Computed values

Task: estimate the r2SCAN+U result for monoclinic Ni3SnP4O16 in Pm.
Answer: plasma frequency 0.56 eV, rms Fermi velocity 1.44 ×10⁵ m/s, resistivity times mean free path 238 ×10⁻¹⁶ Ω m², lowest plasma frequency 0.38 eV, highest plasma frequency 0.80 eV and resistivity times mean free path along best axis 128 ×10⁻¹⁶ Ω m²

Q: What does r2SCAN meta-GGA give for Zr2MnPd9 in P4/mmm?
A: The quadrupole coupling size (Mn) is 3.84 MHz and the highest NQR line (Mn) is 1.15 MHz.

Task: estimate the r2SCAN meta-GGA result for tetragonal VTi2Zr in P4/mmm.
Answer: quadrupole coupling size (Ti) 7.44 MHz, highest NQR line (Ti) 1.59 MHz, field gradient Vzz (V) 1.38 ×10²¹ V/m², field gradient's asymmetry (V) 0.00, quadrupole coupling size (V) 1.74 MHz and highest NQR line (V) 0.373 MHz

Q: What does r2SCAN meta-GGA give for MgPd3Au2 in P-62m?
A: The permittivity at 633 nm (ε1) is -6.1 and the permittivity at 633 nm (ε2) is 17.

Task: estimate the r2SCAN meta-GGA result for trigonal AlNi3Si2 in P-3m1.
Answer: resistivity times mean free path along worst axis 12.5 ×10⁻¹⁶ Ω m²

Task: estimate the r2SCAN+rVV10 result for trigonal Tl2RbCs3H6 in P-3m1.
Answer: electron density of states mass 0.60 m_e, effective density of conduction states at 300 K 1.2e+19 per cm³, distance to the next conduction band 1.13 eV, hole mass 0.54 m_e, hole density of states mass 0.57 m_e and effective density of valence states at 300 K 1.1e+19 per cm³

Task: estimate the r2SCAN meta-GGA result for cubic GaRuCoGe in F-43m.
Answer: formation energy -0.14 eV per atom

Task: estimate the r2SCAN+rVV10 result for monoclinic PuYNBr3 in C2/m.
Answer: electrons per atom (filled shells, Y 4d) 1.5, band centre from the valence band top (filled shells, Y 4d) -3.72 eV, electrons per atom (filled shells, Pu 6d) 1.5, band centre from the valence band top (filled shells, Pu 6d) -3.74 eV, electrons per atom (filled shells, Pu 5f) 5.2 and band centre from the valence band top (filled shells, Pu 5f) -0.82 eV